Calculated properties

## bare W(110), surface W atom (bonded to 10 W, and to O of the adsorbate; 0.1 Å above the adsorbate-free surface's top heavy atom; one of 3 alike) beside intact adsorbed Si(OEt)4, coverage 0.88 per nm²
r²SCAN on r²SCAN+rVV10 geometries results
remark: partly dissociated, with a bond stretched by over 18%; at best metastable, as a reacted form is lower
Bader atomic charge q(W) in the electronic ground state: 0.26 e
final-state Bader charge of W, including the core-hole charge: -0.32 e
initial-state W 4f7/2 CLS range over like atoms (max − min): 0.13 eV

## reaction Al(MeCp)I2* → AlI2* + (MeCp)* on Al-terminated D023-ZrAl3(110)
rev-vdW-DF2 results
remark: this method puts whole depositions too far uphill
energy change of the surface reaction, each species adsorbed on its own: -0.10 eV

## amorphous Ga-Zn oxide (Ga:Zn = 1:1), Ga atom (bonded to 4 O at 1.82 to 1.86 Å), defect-free, quenched sample 4
HSE06 on r²SCAN geometries results
remark: such values missed their lab check; a learned potential made the glass; the sign means little, as η is near 1
⁷¹Ga NMR quadrupolar coupling parameter C_Q: 10.3 MHz

## the third transition state in the aqueous cleavage of the Ge-Ge bond of GeH2(OH)-GeH3 (a cluster model of germanium) by OH⁻ with N(CH3)4⁺, 3 further explicit waters, etchant at 1 mol/L, its parts already together, associative path; at this point: H transfer
B3LYP-D4/C-PCM results
Ge–Ge distance to the leaving group: 4.222 Å
imag. freq. (abs. value): 1378 cm-1

## adsorbed Ni monomer on Al(111) stretched biaxially by 1.5%
transition-state theory on PBEsol with r²SCAN+rVV10's prefactor results
remark: not checked against measurements
k_hop per path along the easiest direction (T = 25 °C): 2.4e+10 s⁻¹
k_hop per path along the easiest direction (T = 100 °C): 6.4e+10 s⁻¹

## monoclinic ZrO2 (space group P21/c), N on O's site next to Ti on Zr's site, charge +2, at a 3-fold site of O, C1 symmetry, local vibrational mode: the only one, mainly a stretch of O-N
PBEsol at r²SCAN's lattice results
remark: its lab check passed, but had no case like this
wave number within the harmonic approximation: 1032 cm-1

## reaction Si(CH3)2(CHCH2)* → Si(CH3)2* + CH2CH* on Al/Cu-terminated θ-CuAl2(101)
harmonic transition-state theory on RPBE//rev-vdW-DF2 results
log10 of the forward rate coefficient in s⁻¹ at 200 °C: 9.6
log10 of the forward rate coefficient in s⁻¹ at 300 °C: 10.4
log10 of the forward rate coefficient in s⁻¹ at 400 °C: 10.9
log10 of the reverse rate coefficient in s⁻¹ per surface site at 300 °C, for unit coverages of the reacting species: 9.2

## amorphous In-Zn oxide (In:Zn = 5:1), O atom (bonded to 1 In and 2 Zn; to 2 In and 2 Zn without the defect; 3.13 Å from the defect) at interstitial H (charge -1; as a hydroxyl; nearest metals Zn at 2.5 Å, In at 2.7 Å, In at 2.9 Å, In at 2.9 Å and In at 3.1 Å)
LAK on r²SCAN geometries results
remark: such values missed their lab check; a learned potential made the glass; it may ionize in a larger cell; metals trap two of the electrons, and in HSE06 such forms are almost never as stable as charge +1; includes a lasting rearrangement of the glass
¹⁷O quadrupolar coupling constant C_Q: 3.45 MHz

## ZrHfO4 (space group Pc, monoclinic), defect pair of a vacant oxygen site and hafnium-site tantalum (VO–TaHf), polar orthorhombic phase, Hf and Zr in alternate (001) planes, charge -2, spin 1/2, on the O site with 1 Hf and 2 Zr at a mean 2.11 Å, about C1 symmetry, nucleus: Hf with 7 O at 2.05 to 2.27 Å, 3.45 Å from the atom with the most spin
HSE06 results
remark: hardly checked against measurements for such a metal; the isotropic part lacks core polarization
¹⁷⁷Hf isotropic hyperfine parameter a_iso: 6.63 MHz
dipolar ¹⁷⁷Hf hyperfine coupling constant T (A∥ = a_iso + 2T): 0.18 MHz

## SiO2 on the polar faces of GaN, Ga atom (bonded to 1 H at 1.54 Å and 3 N at 1.96 to 2.01 Å; bonded to the added H; 0.6 Å into the GaN from the interface at the Ga face (0001) of GaN) at an O vacancy with added H (charge -1; 0.9 Å into the amorphous SiO2 from the interface at the Ga face (0001) of GaN) in a stack
HSE06 ΔSCF results
remark: atoms' shifts narrowly missed their lab check; one small model of the interface; atoms move off their sites
Ga 2p chemical shift relative to the same atom in the absence of the defect: -1.70 eV

## clean Si(100)-p(2×2) buckled-dimer surface after addition of 1.7 HF per nm², recoil ejection of SiF from the surface, center-of-mass impulse on SiF along the outward normal, with its Si atom 1.50 Å below the highest atom and 3 Si-Si bonds to the substrate, cell area 1.18 nm², T = 0 K
r2SCAN results
remark: Bader's method divides the host's own bonds unreliably
net Bader charge of the kicked silicon atom prior to recoil: 0.82 e
average QTAIM charge of the Si atoms directly bonded to it before the impulse: 0.18 e

## the gas-phase reaction CrBr → Cr + Br
CCSD(T)//PBE0-D3(BJ) results
remark: the program warned about an electronic state
BDE at 298 K: 324.5 kJ mol⁻¹

## cubic Au (space group Fm-3m, cubic), Ca on Au's site at the coherent twin boundary on (111)
r²SCAN (VASP) results
relaxation volume at a bulk-like site far from the fault plane: 7.3 Å^3

## AlN, defect pair of a vacant nitrogen site and aluminum-site yttrium (VN–YAl), charge -1, spin 1, about Cs symmetry, nucleus: Y with 4 N at 2.20 to 2.89 Å, part of the defect and with the most spin
r²SCAN on HSE06 geometries results
remark: hardly checked against measurements for such a metal; the ground state is unsure; the orbital term is left out, and may be large; the isotropic part lacks core polarization
A_iso(⁸⁹Y): -15.7 MHz
⁸⁹Y uniaxial hyperfine constant (A∥ − a_iso)/2: -3.43 MHz

## gas-phase formation of ZrHCl3 and GeH3Cl from ZrCl4 and GeH4 via ligand exchange
transition-state theory with Eckart tunneling on PBE0-D3(BJ)//ωB97X-D3(BJ) results
remark: not checked against measurements
log10 k at 100 °C (high-pressure limit, k in cm³ molecule⁻¹ s⁻¹): -32.0
log10 k at 200 °C (high-pressure limit, k in cm³ molecule⁻¹ s⁻¹): -28.0
log10 k at 300 °C (high-pressure limit, k in cm³ molecule⁻¹ s⁻¹): -25.3
log10 k at 400 °C (high-pressure limit, k in cm³ molecule⁻¹ s⁻¹): -23.4

## HBr dissociation (HBr* → Br* + H*) on Mo3Si(110), Si terminated, at a Br precoverage of 7.4 per nm², simulation cell of 1.35 nm² in the surface plane
rev-vdW-DF2 results
remark: this method missed its lab check on clean surfaces' barriers; the layer rearranges into a higher form than its reference, and a lower one may exist; it binds differently on the clean surface
TS energy shift, covered minus clean surface, gas-referenced: 1.12 eV

## Ti vacancy in a stack of monoclinic HfO2(010) between TiN(001) electrodes with 7.5 more O per nm², outermost electrode layer at interface 1, site coordinated by 5 N + 1 O, 9.4×10¹³ cm⁻²
LAK results
remark: one site in one model; includes another atom's leaving its site; includes a wider rearrangement of the stack; not checked against measurements
formation energy at the electrode's Fermi level against hcp Ti: 3.70 eV

## single Ni adatom on Ni(111) with the in-plane lattice expanded by 3% in both directions
r²SCAN+rVV10 results
remark: this method missed its lab check on metal adatoms
adsorption energy relative to the free atom (negative = bound): -3.574 eV

## formation of SiBr2* and Cl* from adsorbed SiBr2Cl on (010)-oriented ScSi with Sc/Si surface termination (Miller indices for c < a < b)
harmonic transition-state theory on optB88-vdW//rev-vdW-DF2 results
remark: the same calculation in rev-vdW-DF2 missed its lab check on barriers; the barrier may be too low, as DFT didn't follow the whole path
log10 of the forward rate coefficient in s⁻¹ at 200 °C: 11.3
log10 of the forward rate coefficient in s⁻¹ at 300 °C: 11.5
log10 of the forward rate coefficient in s⁻¹ at 400 °C: 11.6
log10 of the reverse rate coefficient in s⁻¹ per surface site at 300 °C, for unit coverages of the reacting species: 0.1

## polar orthorhombic (Pca21) Hf0.5Zr0.5O2 with Sc on 12.5% of the cation sites and compensating vacancies on 3.12% of the O sites, (001) thin film, in-plane biaxial strain -2%, one Hf14Zr14Sc4O62 quasirandom supercell, homogeneous ferroelectric switching along the Pbcm path in which O²⁻ penetrates the cation planes
r²SCAN+rVV10 results
remark: the polar phase is strongly distorted
V‡ per cation site: 32.51 Å^3
computed electronic band gap (at the transition state): 3.56 eV

## gaseous Zn(NHMe), name: (methylamido)zinc
G0W0@ωB97X-D3(BJ)//ωB97X-D3(BJ) results
remark: not checked against measurements
IE of occupied level 1, numbered from the top with degenerate levels merged: 7.8 eV
IE of occupied level 2, numbered from the top with degenerate levels merged: 8.3 eV
IE of occupied level 3, numbered from the top with degenerate levels merged: 8.7 eV
IE of occupied level 4, numbered from the top with degenerate levels merged: 11.4 eV
IE of occupied level 5, numbered from the top with degenerate levels merged: 11.9 eV
IE of occupied level 6, numbered from the top with degenerate levels merged: 13.8 eV

## (2×2)-O/Ir(111), 0.25 ML in fcc hollow sites, band of the C-H stretch of CH bonded to two C and Ir (the higher in wavenumber of 2 such; 4 modes per cell) at the reacting site after the step RuCp2 → Ru(C5H5)* + C5H5*, lateral cell size 1.0 nm²
PBEsol results
remark: not checked against measurements; the product may have lower forms
IR intensity per cell with the field normal to the surface: 1.3 km/mol

## amorphous Ga-Zn oxide (Ga:Zn = 1:5), Zn atom (bonded to 4 O; 3.88 Å from the defect) (the lower in shift of 2 such) at an O vacancy (charge 0; the missing O was bonded to 4 Zn; nearest metals Zn at 1.5 Å, Zn at 1.5 Å, Zn at 1.9 Å, Zn at 2.4 Å and Zn at 3.4 Å)
r2SCAN results
remark: not checked against measurements; a learned potential made the glass; with the core hole its sign may differ
initial-state Zn 1s binding energy relative to the average for zinc in the defect-free film: -0.64 eV
initial-state ΔBE(Zn 1s) vs. the same atom without the defect: -0.03 eV

## gas-phase dissociative electron attachment e⁻ + TaCl4(Me-amd) → TaCl3(Me-amd) + Cl⁻, Me-amd: N,N'-dimethylacetamidinato
ωB97M-V//ωB97X-D3(BJ) results
remark: not checked against measurements
0 K thermochemical threshold energy: 0.20 eV